compound	symmetry	system	functional	remark	electron affinity [eV]
ordered InP$_{0.2}$As$_{0.6}$Sb$_{0.2}$	No. 44	(0 1 0) surface, film thickness 8.7 Å	HSE06	-	3.81
Ba$_{3}$GeO	No. 62	(0 0 1) surface, film thickness 7.4 Å	HISS	-	1.47
Sr2LuBiO6	P21/c	(010) surface, 11.9 Å film	r²SCAN	-	4.51
CdO	Pm-3n	(111) surface, 3.6 Å film	GGA-PBEsol	-	4.29
Li$_{4}$CuNBr$_{2}$	No. 71	(1 0 0) surface, film thickness 3.6 Å	HSE06	-	2.32
ordered Mg$_{0.5}$Cd$_{0.25}$Hg$_{0.25}$Se	No. 8	(0 1 0) surface, film thickness 8.6 Å	HSE06	-	3.91
Bi2Te2Se	P21/m	(001) surface, 11.9 Å film	SG4	-	3.83
Ge$_{3}$O$_{4}$	-	(010)-oriented slab, about 12 Å thick, with sulfur in place of the outermost oxygen	GGA-PBEsol	-	4.07
CdGePAs	Cc	(010) surface, 4.1 Å film	r²SCAN	-	4.38
HgSbAs	P3m1	(11-20) surface, 4.0 Å film	r²SCAN	-	4.41
Zr$_{2}$TiO$_{6}$	No. 136	(1 0 0) surface, film thickness 4.8 Å	GGA-PBEsol	-	3.92
ordered Cd$_{0.25}$Hg$_{0.75}$S$_{0.5}$Te$_{0.5}$	No. 160	(11-20) surface, film thickness 10.9 Å	LDA	-	4.84
ThAsS	No. 129	(1 0 0) surface, film thickness 7.9 Å	TM	-	3.96
BaGaSnH	No. 156	(11-20) surface, film thickness 11.3 Å	HISS+SOC	-	3.25
ordered Cd$_{0.6}$Zn$_{0.4}$S$_{0.4}$Te$_{0.6}$	No. 44	(1 0 0) surface, film thickness 4.3 Å	GGA-PBEsol	-	3.79
ordered ZnS$_{0.2}$Se$_{0.4}$Te$_{0.4}$	No. 8	(0 1 0) surface, film thickness 4.1 Å	r²SCAN	-	2.92
CoFCl	-	neutral Co vacancy in a sheet, 36-atom cell	HSE06	doubtful	6.68
Na$_{2}$CdSnS$_{4}$	No. 82	(1 0 0) surface, film thickness 6.4 Å	HSE06	-	3.54
KAuCdS2	P2/c	(010) surface, 5.3 Å film	r²SCAN	-	2.56
SiSTe	P21/c	sheet, 1 layer	r2SCAN+rVV10	-	3.44
Hf3S3Se2Te	R3	sheet, 2 layers	rVV10	doubtful	4.99
BaAl$_{2}$S$_{4}$	No. 125	(1 0 0) surface, film thickness 11.5 Å	rev-vdW-DF2	-	3.15
KGeF$_{2}$Cl	No. 11	(0 1 0) surface, film thickness 8.8 Å	vdW-DF-C09	-	2.36
ordered PbS$_{0.4}$Se$_{0.2}$Te$_{0.4}$	No. 44	(0 1 0) surface, film thickness 12.4 Å	r²SCAN	-	3.22
HfTiSnS6	Cm	2D form, 1 layer	LDA	-	5.92
Ga2SeS	R3m	sheet, 2 layers	PBEsol+D3(BJ)+SOC	doubtful	3.74
Sc2S2Te	Immm	(010) surface, 5.1 Å film	EV93	-	3.45
KTlO	No. 12	(0 1 0) surface, film thickness 7.2 Å	r²SCAN	-	2.05
CaLa2ThN4	I4/mmm	(100) surface, 7.7 Å film	HSEsol	-	1.31
In2Po5	C2/m	sheet, 1 layer	HSE06+D3	-	3.49
MgMnF$_{4}$	No. 15	(1 1 0) surface, film thickness 9.2 Å	HSE06	-	2.00
HgSbP	No. 156	(11-20) surface, film thickness 9.6 Å	optB86b-vdW	-	4.31